When Zn at the Σ7 (321)[-111] symmetric tilt grain boundary in fcc Cu (substituting for Cu, 1.05 solute atoms per nm²) is calculated with DFT (r2SCAN), the minimum Zn-Cu distance is 2.49 angstrom, the Bader charge of the Zn solute is 0.31 e and the segregation-induced normal expansion of the grain boundary, relative to the undecorated boundary is 0.02 angstrom.